Task: estimate the r²SCAN on r²SCAN+rVV10 geometries result for a Cl atom (in Cl3Hf; bonded to Hf; one of 3 alike) of the adsorbed product of the step O-H* + HfCl4 → O-HfCl3* + HCl on alpha-quartz SiO₂(0001) bearing 9.7 geminal silanol groups per square nanometer (coverage 0.70 per nm²) (remark: the product may have lower forms).
Answer: net Bader charge of the chlorine atom in the ground state -0.61 e, final-state Bader charge of Cl, including the core-hole charge 0.11 e, Bader electron gain ΔN of the adsorbate in response to core ionization (overestimates the transferred charge) 0.14 and spread of initial-state Cl 2p3/2 binding-energy shifts over like sites (maximum minus minimum) 0.31 eV

Q: What does r²SCAN on r²SCAN+rVV10 geometries give for a Cl atom (bonded to Ti, and to Si of the surface; one of 2 alike) of intact adsorbed TiCl4 on bare NiSi (010) substrate (Pnma axes, b < a, c) (coverage 0.89 per nm²) (remark: the thin slab distorts; the surface is metastable, as it has a lower form; may be in another magnetic state; at best metastable, as a reacted form is lower)?
A: The net Bader charge of the chlorine atom in the ground state is -0.74 e, the final-state Bader charge of Cl, including the core-hole charge is -0.10 e, the Bader electron gain ΔN of the adsorbate in response to core ionization (overestimates the transferred charge) is 0.59 and the spread of initial-state Cl 2p3/2 binding-energy shifts over like sites (maximum minus minimum) is 0.10 eV.

Q: What does r2SCAN meta-GGA give for an added chlorine atom in amorphous WSi₂ (in one cell, at the most stable site, with nearby atoms W 2.36, W 2.40, Si 2.82 Å away) (remark: a most stable site has a host atom moved to another place, and a lower one may have been missed; a learned potential made the glass)?
A: The Bader charge QB of chlorine is -0.66 e, the estimated partial volume per Cl atom is 16.6 Å³ and the largest shift in a host atom's position (one silicon atom) is 2.31 Å.

Q: What does r²SCAN on r²SCAN+rVV10 geometries give for a Cl atom (bonded to Si, and to Ru of the surface) of intact adsorbed SiCl4 on Ru(0001), with a quarter layer of O in hcp hollows (2×2) (coverage 0.99 per nm²) (remark: at best metastable, as a reacted form is lower)?
A: The net Bader charge of the chlorine atom in the ground state is -0.71 e, the final-state Bader charge of Cl, including the core-hole charge is -0.12 e and the Bader electron gain ΔN of the adsorbate in response to core ionization (overestimates the transferred charge) is 0.45.

Task: estimate the r²SCAN on r²SCAN+rVV10 geometries result for a Cl atom (bonded to 2 Ga of the surface) of the adsorbed product of the step MoO2Cl2 → MoO2Cl* + Cl* on bare β-Ga2O3(010) (coverage 0.73 per nm²) (remark: the surface is metastable, as it has a lower form; the product may have lower forms).
Answer: net Bader charge of the chlorine atom in the ground state -0.55 e, final-state Bader charge of Cl, including the core-hole charge 0.09 e and Bader electron gain ΔN of the adsorbate in response to core ionization (overestimates the transferred charge) 0.32

Q: What does r²SCAN on r²SCAN+rVV10 geometries give for a Cl atom (in Cl4Mo; bonded to Mo, and to Ru of the surface; one of 2 alike) of reacted MoCl5 (split into Cl4Mo (on Al and Ru) and Cl (on Al and Ru)) on clean RuAl(110) (coverage 1.00 per nm²) (remark: other products may be lower)?
A: The net Bader charge of the chlorine atom in the ground state is -0.56 e, the final-state Bader charge of Cl, including the core-hole charge is -0.03 e, the Bader electron gain ΔN of the adsorbate in response to core ionization (overestimates the transferred charge) is 0.65 and the spread of initial-state Cl 2p3/2 binding-energy shifts over like sites (maximum minus minimum) is 0.12 eV.

Q: What does r²SCAN on r²SCAN+rVV10 geometries give for a Cl atom (bonded to Mo; Cl-Mo 2.23 Å; one of 2 alike) of intact adsorbed MoCl5 on half-monolayer (2×1) phase of O in triply coordinated sites on Mo(110) (coverage 0.89 per nm²) (remark: partly dissociated, with a bond stretched by over 18%; at best metastable, as a reacted form is lower)?
A: The net Bader charge of the chlorine atom in the ground state is -0.42 e, the final-state Bader charge of Cl, including the core-hole charge is 0.06 e and the Bader electron gain ΔN of the adsorbate in response to core ionization (overestimates the transferred charge) is 0.88.

Task: estimate the r²SCAN on r²SCAN+rVV10 geometries result for a Cl atom (bonded to 3 Ir of the surface) of the adsorbed product of the step HfCl4 → HfCl3* + Cl* on bare Ir(111) (coverage 0.98 per nm²) (remark: the product may have lower forms).
Answer: net Bader charge of the chlorine atom in the ground state -0.34 e, final-state Bader charge of Cl, including the core-hole charge 0.02 e and Bader electron gain ΔN of the adsorbate in response to core ionization (overestimates the transferred charge) 0.68

Task: estimate the r²SCAN on r²SCAN+rVV10 geometries result for a Cl atom (in Cl4Ta; bonded to Ta; one of 2 alike) of the adsorbed product of the step O-H* + TaCl5 → O-TaCl4* + HCl on hydroxylated (001) face of monoclinic-phase HfO₂ bearing 7.6 bridging OH groups per square nanometer (coverage 0.95 per nm²) (remark: the product may have lower forms).
Answer: net Bader charge of the chlorine atom in the ground state -0.53 e, final-state Bader charge of Cl, including the core-hole charge 0.11 e, Bader electron gain ΔN of the adsorbate in response to core ionization (overestimates the transferred charge) 0.24 and spread of initial-state Cl 2p3/2 binding-energy shifts over like sites (maximum minus minimum) 0.13 eV

Q: What does r²SCAN on r²SCAN+rVV10 geometries give for a Cl atom (bonded to Si; one of 4 alike) of intact adsorbed Si2Cl6 on hydroxylated alpha-phase Al₂O₃ (0001) with 15.3 × 10¹⁴ bridging OH groups per cm² (coverage 0.73 per nm²) (remark: partly dissociated, with a bond stretched by over 18%; a bond of the surface opens)?
A: The net Bader charge of the chlorine atom in the ground state is -0.74 e, the final-state Bader charge of Cl, including the core-hole charge is 0.00 e, the Bader electron gain ΔN of the adsorbate in response to core ionization (overestimates the transferred charge) is 0.09 and the spread of initial-state Cl 2p3/2 binding-energy shifts over like sites (maximum minus minimum) is 0.38 eV.

Task: estimate the r²SCAN on r²SCAN+rVV10 geometries result for a Cl atom (bonded to S; one of 2 alike) of intact adsorbed SOCl2 on adsorbate-free CoSi₂(111) cut to expose an intact Si-Co-Si sandwich layer (coverage 0.91 per nm²) (remark: at best metastable, as a reacted form is lower).
Answer: net Bader charge of the chlorine atom in the ground state -0.28 e, final-state Bader charge of Cl, including the core-hole charge 0.09 e and Bader electron gain ΔN of the adsorbate in response to core ionization (overestimates the transferred charge) 0.78

Task: estimate the r²SCAN on r²SCAN+rVV10 geometries result for a Cl atom (in Cl3Hf; bonded to Hf; accepting an H bond from O; one of 3 alike) of reacted HfCl4 (split into Cl3Hf (on O) and Cl (with no bond to the surface)) on AlN(0001), with OH on three in four of the top Al atoms and H2O on the rest (coverage 1.00 per nm²) (remark: the slab has an unscreened polarization field; the surface is metastable, as it has a lower form; other products may be lower).
Answer: net Bader charge of the chlorine atom in the ground state -0.64 e, final-state Bader charge of Cl, including the core-hole charge 0.08 e, Bader electron gain ΔN of the adsorbate in response to core ionization (overestimates the transferred charge) 0.19 and spread of initial-state Cl 2p3/2 binding-energy shifts over like sites (maximum minus minimum) 0.05 eV

Q: What does r²SCAN on r²SCAN+rVV10 geometries give for a Cl atom (bonded to Al and 2 Ni of the surface) of reacted Si2Cl6 (split into Cl5Si2 (on Ni) and Cl (on Al and Ni)) on clean NiAl(110) (coverage 1.08 per nm²) (remark: other products may be lower)?
A: The net Bader charge of the chlorine atom in the ground state is -0.70 e, the final-state Bader charge of Cl, including the core-hole charge is -0.13 e and the Bader electron gain ΔN of the adsorbate in response to core ionization (overestimates the transferred charge) is 0.50.

Q: What does r²SCAN on r²SCAN+rVV10 geometries give for a Cl atom (bonded to In, and to In of the surface) of intact adsorbed InCl3 on bare a-InGaZnO₄ (coverage 0.86 per nm²) (remark: one small patch, and a learned potential made the glass)?
A: The net Bader charge of the chlorine atom in the ground state is -0.59 e, the final-state Bader charge of Cl, including the core-hole charge is 0.07 e and the Bader electron gain ΔN of the adsorbate in response to core ionization (overestimates the transferred charge) is 0.25.

Q: What does r²SCAN on r²SCAN+rVV10 geometries give for a Cl atom (bonded to Si of the surface; one of 2 alike) of reacted GeCl4 (split into Cl2Ge (on Si) and 2 × Cl (on Si)) on p(2×2) asymmetric-dimer reconstruction of clean Si(100) (coverage 0.85 per nm²) (remark: other products may be lower)?
A: The net Bader charge of the chlorine atom in the ground state is -0.76 e, the final-state Bader charge of Cl, including the core-hole charge is -0.03 e and the Bader electron gain ΔN of the adsorbate in response to core ionization (overestimates the transferred charge) is 0.17.

Q: What does r²SCAN on r²SCAN+rVV10 geometries give for a Cl atom (bonded to 3 In of the surface) of reacted MoO2Cl2 (split into ClMoO2 (on In and O) and Cl (on In)) on uncovered (111) face of In₂O₃ in its bixbyite form (coverage 0.56 per nm²) (remark: other products may be lower)?
A: The net Bader charge of the chlorine atom in the ground state is -0.63 e, the final-state Bader charge of Cl, including the core-hole charge is 0.04 e and the Bader electron gain ΔN of the adsorbate in response to core ionization (overestimates the transferred charge) is 0.30.

Q: What does r²SCAN on r²SCAN+rVV10 geometries give for a Cl atom (bonded to Si of the surface) of reacted SiMe3Cl (split into C3H8Si (on N and Si), H (on N) and Cl (on Si)) on bare β-Si3N4(0001) (coverage 0.67 per nm²) (remark: the surface is metastable, as it has a lower form; other products may be lower)?
A: The net Bader charge of the chlorine atom in the ground state is -0.75 e, the final-state Bader charge of Cl, including the core-hole charge is 0.01 e and the Bader electron gain ΔN of the adsorbate in response to core ionization (overestimates the transferred charge) is 0.21.

Task: estimate the r²SCAN on r²SCAN+rVV10 geometries result for a Cl atom (in ClSi; bonded to Si) of reacted Si2Cl6 (split into ClSi (on W), Cl2Si (on W) and 3 × Cl (on W)) on uncovered (110) face of tungsten (coverage 0.88 per nm²) (remark: other products may be lower).
Answer: net Bader charge of the chlorine atom in the ground state -0.75 e, final-state Bader charge of Cl, including the core-hole charge -0.07 e and Bader electron gain ΔN of the adsorbate in response to core ionization (overestimates the transferred charge) 0.94

Task: estimate the r²SCAN on r²SCAN+rVV10 geometries result for a Cl atom (bonded to Ga of the surface) of the adsorbed product of the step MoO2Cl2 → MoO2Cl* + Cl* on bare GaAs(110) (coverage 0.74 per nm²) (remark: the product may have lower forms).
Answer: net Bader charge of the chlorine atom in the ground state -0.61 e, final-state Bader charge of Cl, including the core-hole charge 0.06 e and Bader electron gain ΔN of the adsorbate in response to core ionization (overestimates the transferred charge) 0.25

Q: What does r²SCAN on r²SCAN+rVV10 geometries give for a Cl atom (bonded to Ta) of intact adsorbed TaCl5 on bare Rh(111) (coverage 1.01 per nm²) (remark: a charge-transfer final state, so the main line may lie higher)?
A: The final-state Bader charge of Cl, including the core-hole charge is 0.03 e and the Bader electron gain ΔN of the adsorbate in response to core ionization (overestimates the transferred charge) is 0.85.

Q: What does r2SCAN meta-GGA give for an added Cl atom (bonded to 1 Ti at 2.42 Å and 2 Hf at 2.76 to 2.99 Å; 2.3 Å into the amorphous HfO2 from the electrode's outer plane) at Cl on O's site (2.3 Å into the amorphous HfO2 from the electrode's outer plane) in a stack of amorphous HfO2 between TiN(001) electrodes with 5.2 more O per nm² (remark: one small model of the interface; the stack has a lower, rebuilt form)?
A: The ground-state net Bader charge on the chlorine atom is -0.70 e and the core-hole-induced increase in on-site electron occupation for bands within about 1 eV of EF is 0.00.

Task: estimate the r²SCAN on r²SCAN+rVV10 geometries result for a Cl atom (in Cl2Si; bonded to Si) of reacted Si2Cl6 (split into Cl3Si2 (on Co) and 3 × Cl (on Co)) on bare Co(0001) (coverage 1.19 per nm²) (remark: other products may be lower).
Answer: net Bader charge of the chlorine atom in the ground state -0.73 e, final-state Bader charge of Cl, including the core-hole charge -0.06 e and Bader electron gain ΔN of the adsorbate in response to core ionization (overestimates the transferred charge) 0.89

Task: estimate the r²SCAN on r²SCAN+rVV10 geometries result for a Cl atom (bonded to Mo, and to 2 Cu of the surface; one of 2 alike) of intact adsorbed MoCl5 on uncovered (111) face of copper (coverage 1.14 per nm²) (remark: may include a change of magnetic state).
Answer: final-state Bader charge of Cl, including the core-hole charge -0.03 e and Bader electron gain ΔN of the adsorbate in response to core ionization (overestimates the transferred charge) 0.59

Task: estimate the r²SCAN on r²SCAN+rVV10 geometries result for a Cl atom (in ClMoO2; bonded to Mo) of the adsorbed product of the step O-H* + MoO2Cl2 → O-MoO2Cl* + HCl on hydroxylated bixbyite Y₂O₃(111) surface with 3.1 bridging OH groups per nm² (coverage 0.52 per nm²) (remark: the product may have lower forms).
Answer: net Bader charge of the chlorine atom in the ground state -0.52 e

Task: estimate the r2SCAN meta-GGA result for Cl trapped at a vacancy of Zr in zirconium nitride (Fm3̄m) (Cl next to 6 N and 4 Zr).
Answer: QTAIM atomic charge q(Cl) -0.70 e and QTAIM atomic basin volume of Cl 16.7 Å³